DFT results

formula; space group; functional; result
UCrSr2O6; No. 14; r2SCAN+U; "nearest neighbours (Cr–O) 2.00 Å; nearest neighbours (U–O) 2.14 Å; nearest neighbours (Sr–O) 2.55 Å"
NpTh4S10; No. 87; r²SCAN; "nearest neighbours (Np–S) 2.84 Å; nearest neighbours (Th–S) 2.88 Å"
Al3Sc2Ge2; No. 12; r²SCAN; "nearest neighbours (Ge–Ge) 2.48 Å; nearest neighbours (Al–Ge) 2.59 Å; nearest neighbours (Sc–Ge) 2.74 Å"
Pu2MgK3O9; No. 8; r2SCAN+U; "nearest neighbours (Pu–O) 1.95 Å; nearest neighbours (Mg–O) 2.09 Å; nearest neighbours (K–O) 2.87 Å"